When Sc on Hf's site near the interface of monoclinic HfO2(001) on amorphous SiO2 (site bonded to 7 O atoms, 1.1 Å on the monoclinic HfO₂ side of interface 2) is calculated with r2SCAN meta-GGA (remark: one site in one model; a metastable level in HSE06; involves a charge at which the stack's own anions bond to each other; the same calculation in HSE06 missed its lab check), the (+1/0) charge transition level above the VBM of monoclinic HfO₂ is 0.25 eV.